Simulation summary

At the rev-vdW-DF2 level, the reaction Al(dmap)(CH3)* → Al(dmap)* + CH3* on Al/Ni-terminated NiAl(110) (dmap: 1-dimethylamino-2-propoxide) (remark: this method puts whole depositions too far uphill) shows a surface reaction energy ΔE, each adsorbate in its own cell of 0.81 eV. According to rev-vdW-DF2//r2SCAN+rVV10, the reaction Cl* + H* → HCl(g) (recombinative desorption) at the two atoms of one dimer (Si-Cl and Si-H) on Si(001)-(2×1) with spectator H adatoms and a single P atom in the closest equivalent top-layer site without a direct bond to the reaction site (no H bonded to P, surface unit cell of 2.36 nm²) (remark: not checked against measurements; a bare dimer is flat rather than buckled in some state) has a reaction energy to the separated products of 2.79 eV, an energy change of reaction up to the adsorbed products of 2.73 eV and an energy cost of desorbing the gaseous product from the surface of 0.06 eV.